Computed values

| Formula | Symmetry | measured | Functional | Remark | Formation energy [eV/atom] |
|---|---|---|---|---|---|
| Co7Mo3Ti3 | R3m | - | MACE-MPA-0 (machine-learned potential) | - | -0.21 |
| CdZnNI | R3m | - | DFT-PBEsol | doubtful: it includes the strain energy of another functional's geometry | 0.14 |
| CdSTe5Zn5 | P3m1 | - | r2SCAN+D3(BJ) | - | -0.55 |
| Ge3N8Si3 | R3 | - | RPBE | doubtful: it includes the strain energy of another functional's geometry | -0.22 |
| silicon phosphide (SiP) | C2/m | SiP (Cmc21): formation enthalpy -61.9 kJ/mol, or -0.321 eV/atom (298 K) | rVV10 | - | -0.14 |
| Fe9NiSn2 | Cmmm | - | DFT-PBEsol | - | 0.08 |
| Ge3SSeTe | P3m1 | - | PET-MAD-S 1.6 (machine-learned potential) | doubtful: it relaxed to a cell whose proportions differ from the given one's by over 8% | -0.11 |
| Hf6CN5 | C2/m | - | PET-OMAD-S (machine-learned potential) | - | -1.82 |
| L12 Fe3Ga | - | - | MACE-MPA-0 (machine-learned potential) | - | -0.09 |
| Al3BiLa2O9 | P-3m1 | - | DFT-PBE | - | -2.84 |
| ZrSeS | P213 | - | SevenNet-l3i5 (machine-learned potential) | - | -1.16 |
| Cd5Hg2SeTe6 | Imm2 | - | DFT-PBE | - | -0.39 |
| Ga2In2SeTe3 | Fmm2 | - | rev-vdW-DF2 | doubtful: it includes the strain energy of another functional's geometry | -0.33 |
| GeNiPtSi | Pmc21 | - | MACE-MPA-0 (machine-learned potential) | - | -0.45 |
| AsGa4P3 | I-42m | - | DFT-r2SCAN | - | -0.50 |
| CMoPbSn | Pmm2 | - | DFT-PBEsol | - | 0.76 |